First-principles data

Task: estimate the r2SCAN+rVV10 shifted to the HSE06 gap result for C10H10F6N2PPd (P-1, triclinic).
Answer: refractive index at 589 nm at 18° to the c axis 1.69, refractive index at 589 nm in a direction 41° from the a axis 1.92 and index of refraction at 589 nm along a principal axis tilted 25° from b 2.22